A neutral O interstitial in rutile SnO2 (space group P42/mnm) (24-atom cell, Sn-rich) was studied in PBEsol, where its formation energy equals 4.9 eV.
A (100)-oriented surface of CoFe (space group Cmmm) (film thickness 8.5 Å) was studied in EAM (force field), where its γ_surf equals 2.0 J/m².
TiMoCS (space group P-6m2) was studied in PBE, where its enthalpy of formation equals -0.8 eV/atom.
Within PBEsol, a (110) film of RuNiSi2 (about 8 Å thick, with Co for the outermost Ru) is found to have an electronic density of states near the Fermi level (within about 0.2 eV) of 0.530 states/eV per atom.